Calculated properties

- H-terminated Ge(111) (one H per surface Ge atom), etch step (*Ge)SiI3 + HCl(g) → *GeH + SiI3Cl(g) (HCl breaking the last Si-Ge back bond), cell area 1.25 nm²: transition-state theory on RPBE//r2SCAN+rVV10 (remark: r2SCAN+rVV10 missed its lab check on barriers) log10 of the rate of crossing the barrier in s⁻¹ (from the gas at 1 Torr, per free site, 25 °C) -30.6, log10 of the rate of crossing the barrier in s⁻¹ (from the gas at 1 Torr, per free site, 250 °C) -16.2, log10 of the rate of crossing the barrier in s⁻¹ (from the gas at 1 Torr, per free site, 600 °C) -8.3
- θ-alumina (space group C2/m), O-site N complexed with an Al monovacancy, charge 0, spin 1, on the Al site with 4 O at a mean 1.77 Å and the O site with 3 Al at a mean 1.83 Å, about Cs symmetry, nucleus: O with 4 Al at 1.79 to 2.02 Å, 3.2 Å from the atom with the most spin: HSE06 principal ¹⁷O hyperfine value (smallest in size) -4.80 MHz, principal ¹⁷O hyperfine value (middle in size) -4.99 MHz, principal ¹⁷O hyperfine value (largest in size) -8.19 MHz, core-polarization part of the isotropic ¹⁷O hyperfine coupling 0.70 MHz
- amorphous Al2O3 on amorphous In3GaZn2O8, O atom (bonded to 1 Al at 1.73 Å, 1 Zn at 1.94 Å and 1 In at 2.06 Å; 2.8 Å from the defect's centre; 0.2 Å into the amorphous In3GaZn2O8 from the interface) at an O vacancy with added H (charge +1; 0.8 Å into the amorphous In3GaZn2O8 from the interface) in a stack: PBEsol ΔSCF on HSE06 geometries (remark: atoms' shifts narrowly missed their lab check; one small model of the interface) core-level O 1s binding-energy shift (relative to the mean line inside the amorphous In3GaZn2O8 without the defect) 0.87 eV, initial-state part of the O 1s shift (relative to the mean line inside the amorphous In3GaZn2O8 without the defect) 0.23 eV, final-state (screening) part of the O 1s shift (relative to the mean line inside the amorphous In3GaZn2O8 without the defect) 0.64 eV
- O3* dissociation to O2* and O* on the Ru(10-15) surface at a Cp precoverage of 1.8 nm⁻², supercell area of 1.69 nm²: optB88-vdW//rev-vdW-DF2 (remark: the same calculation in rev-vdW-DF2 missed its lab check on clean surfaces' barriers; the layer rearranges into a higher form than its reference, and a lower one may exist; no saddle, as the path falls straight to the products; a reactant or product has no intact minimum) energy of the proposed path's top relative to the gas-phase reactant -4.02 eV
- Co(0001) (clean surface), ordered monolayer of the phosphonic acid C18H39O3P (R-PO(OH)2 → RPO3H* + ½ H2, R = octadecyl): optB88-vdW on rev-vdW-DF2 geometries (remark: this kind of calculation missed its lab check) packing density with the lowest energy per molecule (out of 3.17, 3.81 and 4.76) 4.76 molecules/nm²
- sphalerite zinc telluride, H interstitial, N↑ − N↓ equivalent to 0 μB at q = +1 and 1 μB at q = 0: DD-r2SCAN (remark: one charge is never the lowest (negative U); such values missed their lab check) vertical emission energy if radiative (electron capture at charge +1) 0.12 eV, vertical photoionization energy (electron release from charge 0) 1.61 eV, vertical emission energy if radiative (hole capture at charge 0) 0.88 eV, vertical photoionization energy (hole release from charge +1) 2.37 eV
- hexagonal boron nitride, B-site Be, N↑ − N↓ equivalent to 1 μB at q = 0 and 0 μB at q = -1: HISS + one-dimensional multiphonon theory with HSE06 coupling (remark: from an extrapolated curve; near or past the s-wave limit, so it only shows fast capture; such values missed their lab check badly, and real capture can be far faster) direct multiphonon capture cross-section at 300 K (hole capture at charge -1) 2.5e-13 cm²
- amorphous Ga-Zn oxide (Ga:Zn = 5:1), O atom (bonded to 2 Ga and 1 Zn at 1.83 to 2.07 Å), defect-free, quenched sample 3: HSE06 on r2SCAN geometries (remark: such values missed their lab check; a learned potential made the glass) quadrupole coupling C_Q of ¹⁷O 4.93 MHz
- cubic silicon (space group Fd-3m), interstitial Ag at the 90° Shockley partial, Burgers vector 1/6⟨112⟩, line along ⟨110⟩, glide plane (111), core structure: glide set, with the double-period reconstruction, one defect per 15.4 Å of line: HSE06 on r2SCAN geometries (remark: not checked against measurements) most stable charge state (at the core, Fermi level at mid-gap) 1 e, most stable charge state (in the bulk, Fermi level at mid-gap) 1 e, transition level above the bulk valence band (+1/0, at the core) 0.89 eV
- monoclinic Al7GaN8 (space group Cm), Ga-site B, ordered alloy: HSE06 emission width at 300 K (electron capture at charge +1) 0.76 eV
- reaction MoO2(acac)2* + H* → MoO2(acac)* + Hacac* on Mo(321), Hacac: acetylacetone (enol), acac: acetylacetonate: optB88-vdW//rev-vdW-DF2 (remark: this method puts whole depositions too far uphill) reaction energy (each species adsorbed separately) -0.48 eV
- gaseous SiCpF2, name: (cyclopentadienyl)difluorosilicon: G0W0@ωB97X-D3(BJ)//ωB97X-D3(BJ) (remark: not checked against measurements) binding energy of occupied level 7 (counted from the highest, with levels of like energy grouped) 14.3 eV, binding energy of occupied level 8 (counted from the highest, with levels of like energy grouped) 14.8 eV, binding energy of occupied level 9 (counted from the highest, with levels of like energy grouped) 15.1 eV, binding energy of occupied level 10 (counted from the highest, with levels of like energy grouped) 15.4 eV, binding energy of occupied level 11 (counted from the highest, with levels of like energy grouped) 15.8 eV, binding energy of occupied level 12 (counted from the highest, with levels of like energy grouped) 16.3 eV
- 4H-silicon carbide (space group P6_3mc), Si-site Mg complexed with the F interstitial, at the h site of Si, total magnetic moment 1 μ_B for q = -2 and 0 μ_B for q = -3: HSE06 (remark: one charge is never the lowest (negative U); the pair isn't bound at some charges; such values missed their lab check) relaxation energy (charge -2, from the geometry of charge -3) 0.58 eV, Huang Rhys factor (charge -2, from the geometry of charge -3) 11, effective phonon energy (charge -2, along the -2/-3 configuration coordinate) 47 meV, relaxation energy (charge -3, from the geometry of charge -2) 0.73 eV, Huang Rhys factor (charge -3, from the geometry of charge -2) 12, effective phonon energy (charge -3, along the -2/-3 configuration coordinate) 58 meV
- the reaction cyclo[CH(SiH3)CHCHCHCH]* → (Cp)* + SiH3* on Si-terminated Mo5Si3(110): r2SCAN+rVV10//rev-vdW-DF2 (remark: not checked against measurements) reaction energy (each species adsorbed separately) -0.29 eV
- hydroxylated monoclinic ZrO2(-111), with 4.5 bridging OH per nm², ordered monolayer of the aminosilane C8H21NSi (O-H* + R-SiMe2(NMe2) → O-SiMe2R* + HNMe2, R = butyl), 2.25 molecules per nm², 1 per cell: optB88-vdW on rev-vdW-DF2 geometries (remark: not checked against measurements; includes a rearrangement of the surface) reaction energy per molecule (from the uncoated surface and the gas, negative if favourable) -1.38 eV
- gaseous Cr(CO)4(CNMe), name: tetracarbonyl(methyl isocyanide)chromium: binary-encounter-Bethe (BEB) theory on Hartree-Fock orbitals with an ωB97M-V threshold (remark: not checked against measurements; its ionization threshold is unsure) peak total electron-impact ionization cross section 20.6 Å², electron energy at the peak of the ionization cross section 92 eV
- reaction Al(CH3CH(CH2)CH3)2(dmap)* → Al(CH3CH(CH2)CH3)(dmap)* + CH3CH(CH2)CH3* on Al-terminated Ni2Al3(10-11), dmap: 1-dimethylamino-2-propoxide: rev-vdW-DF2 (remark: this method missed its lab check) activation barrier from the adsorbed reactant 0.41 eV, energy of the transition state relative to the gas-phase reactant -1.58 eV
- amorphous Ga-Zn oxide (Ga:Zn = 2:1), O atom (bonded to 2 Ga and 1 Zn; 3.08 Å from the defect) at an O vacancy holding one H (charge +1; as H on metal; the missing O was bonded to 2 Ga and 1 Zn; nearest metals Ga at 1.9 Å, Zn at 2.0 Å, Ga at 2.5 Å, Ga at 2.5 Å and Zn at 3.5 Å): r2SCAN (remark: such values missed their lab check; a learned potential made the glass; includes a lasting rearrangement of the glass) quadrupole coupling C_Q of ¹⁷O 5.59 MHz, field-gradient asymmetry η 0.24
- Si–O bond cleavage in SiF3-OTi(OH)3 (titanium silicate cluster model) by HF in aqueous solution, plus 3 explicit H2O, etchant conc. 1 M, proceeding associatively: PBE0-D3(BJ)/SMD//B3LYP-D4 (remark: this method missed its lab check; the change with temperature is unreliable; the metal has fewer neighbors than in many solids, so may react far more easily than its film; the metal may hold too few waters; forms with a further bridge, which can be much lower, were left out) log10 of the Eyring rate per bond in s⁻¹ (80 °C, 1 mol/L of etchant) 5.3
- AlN(000-1) covered with H, reaction InCH3(g) + H* → InH(CH3)* (insertion in a surface bond) at a surface N atom, 0.75 ML H (per top-layer atom), cell area 1.00 nm²: r2SCAN+rVV10 change in the cell's outward dipole (at the transition state, from the surface before the step) -0.06 e Å, change in the cell's outward dipole (with the products adsorbed, from the surface before the step) -0.27 e Å
- zinc- and tin-codoped wurtzite AlN, with 25% and 25% of cation sites occupied, respectively, fully relaxed, single Al24Zn12Sn12N48 SQS: r2SCAN+rVV10 mean Bader charge of Zn 1.10 e
- Ta(110) (clean surface), ordered monolayer of the sulfonic acid C8H18O3S (R-SO3H → RSO3* + ½ H2, R = octyl), areal density 5.21 nm⁻², 2-molecule supercell: BEEF-vdW on rev-vdW-DF2 geometries (remark: not checked against measurements) reaction energy per molecule (from the uncoated surface and the gas, negative if favourable) -2.44 eV, work function of the uncoated surface 5.01 eV
- monoclinic IGZO (space group P2/m), oxygen divacancy, Ga and Zn ordered in rows, charge +1, spin 1/2, on the O site with 3 In and 1 Zn at a mean 2.12 Å and the O site with 3 In and 1 Zn at a mean 2.12 Å, about C2h symmetry, nucleus: O with 1 Ga at 1.95 Å and 3 In at 2.18 to 2.26 Å, 2.18 Å from the atom with the most spin, mean of 4 alike: r2SCAN on HSE06 geometries (remark: this charge is never the stable one; in a test radical the isotropic part was over 25% off the all-electron value) isotropic ¹⁷O hyperfine coupling a -21.1 MHz, axial ¹⁷O hyperfine coupling b (A∥ = a + 2b) -4.49 MHz
- β-Si3N4(0001) surface with 6.0 NH2 groups and 6.0 NH groups per nm², etch step (*N)2(*NH)Si(CH3) + HCl(g) → (*N)2(*NH)SiCl + CH4(g) (HCl replacing CH3), cell area 1.50 nm²: transition-state theory on RPBE//r2SCAN+rVV10 (remark: r2SCAN+rVV10 missed its lab check on barriers; a higher saddle may lie on the way; a proton is already shared or passed in the adsorbed state; the saddle may be that of another motion; this method's largest rise lies between other states) log10 of the rate constant of crossing the barrier in s⁻¹ (from the adsorbed state, 25 °C) -15.2, log10 of the rate constant of crossing the barrier in s⁻¹ (from the adsorbed state, 250 °C) -2.5, log10 of the rate constant of crossing the barrier in s⁻¹ (from the adsorbed state, 600 °C) 4.3
- amorphous indium-zinc oxide (1:3 In:Zn), In atom (with a share of the trapped electrons; neighbours O at 2.15, 2.18, 2.33 and 2.50 Å; H at 2.40 Å; nearest metal Zn at 2.94 Å; 1.75 Å from the defect) at an O vacancy holding one H (charge -1; as H on metal; the missing O was bonded to 1 In and 3 Zn; nearest metals In at 1.7 Å, Zn at 1.9 Å, Zn at 2.0 Å, Zn at 2.2 Å and Zn at 3.1 Å): r2SCAN ΔSCF (remark: not checked against measurements; a learned potential made the glass; it may ionize in a larger cell; metals trap two of the electrons, and in HSE06 such forms are almost never as stable as charge +1; without the cell's charged background, about 0.2 eV higher per unit of positive charge) core-level In 3d binding-energy shift (relative to its element's mean in the defect-free film) -0.52 eV
- t-HfO2 (001) slab in vacuum (P42/nmc, 6 cation layers), Miller indices referred to a 3.6 × 3.6 × 5.2 Å cell, 1 HF adsorbed per 25 Å² surface cell on each side: HSE06 on r2SCAN+rVV10 geometries (remark: not checked against measurements; the film left that phase as it relaxed, and what it became depends on the search; the bare film is only metastable) energy change from the bare film (per HF taken up, negative if favorable) -2.609 eV
- amorphous ZrF4 model, reaction Zr(acac)2* + F* + Hacac(g) → Zr(acac)3* + HF(g) at a top Zr atom (originally bonded to 6 F), 1.39 nm² supercell: HSE06-D3(BJ)//r2SCAN+rVV10 (remark: not checked against measurements; a state may be metastable; crowded by its periodic images; one site of one small amorphous model) reaction energy of the ligand's uptake 0.75 eV
- bilayer of BiTeBr (Te-Bi-Br from the bottom) on BiTeBr (Br-Bi-Te from the bottom) in AcB BaC stacking, atomic planes listed from the bottom, A/B/C for anions and a/b/c for cations: optB86b-vdW (remark: not checked against measurements; sensitive to the choice of valence shells) energy relative to AcB CbA stacking 96.45 meV per unit cell, interlayer spacing between the facing atomic planes 3.965 Å
- GaN (space group P63mc) doped with 2.7×10²¹ cm⁻³ Sc (6.25% of the Ga sublattice), neutral dopants in a periodic supercell, undoped r2SCAN lattice parameters, without SOC: r2SCAN (remark: not checked against measurements) number of free carriers per dopant in the host's bands 0.00
- β-Ga2O3 (space group C2/m), C on O's site next to interstitial H, on the O site with 3 Ga neighbours at a mean 1.91 Å, net spin 1 μB at charge +2 and 0 μB at charge +1, in a metastable form at charge +1: HSE06 (remark: it has rearranged away from the named sites; one charge is never the lowest (negative U); the host also self-traps holes; such barriers missed their lab check, and real ones can be far lower) classical capture barrier from the configuration-coordinate curves (hole capture at charge +1) 0.09 eV, Marcus capture barrier (hole capture at charge +1) 0.01 eV
- aqueous etch step in which water breaks the Si-O bond of the Zr-silicate cluster SiF3-OZr(OH)3 with the aid of H3PO4, plus 3 explicit H2O, etchant conc. 1 M, proceeding associatively: ωB97M-V/SMD//B3LYP-D4 (remark: this method missed its lab check; includes the metal's uptake of water; the metal may hold too few waters; forms with a further bridge, which can be much lower, were left out) electronic energy of the reactant complex relative to the separated reactants -128.7 kJ/mol, electronic energy of the first transition state relative to the separated reactants (Si-O forms and 2 H transfers) -92.9 kJ/mol, electronic energy of the first intermediate relative to the separated reactants (adduct) -135.4 kJ/mol, electronic energy of the second transition state relative to the separated reactants (H transfer) -104.5 kJ/mol, electronic energy of the second intermediate relative to the separated reactants (adduct) -121.4 kJ/mol, electronic energy of the third transition state relative to the separated reactants (Si-O breaks) -92.1 kJ/mol
- amorphous-phase Al3O3N, reaction Al-O + HCl → Al-Cl + H-O of one molecule with one Al-O bond, attack on Al bonded to 4 O, cleaving one 1.7 Å bond to O that bridges 2 Al at 166°, site chosen for low product energy: PBE0-D3(BJ) on r2SCAN+rVV10 geometries (remark: a learned potential made the glass; the molecule falls apart with no barrier; the attacked bond doesn't fully break) computed gap of the cell at Γ (in the product) 5.59 eV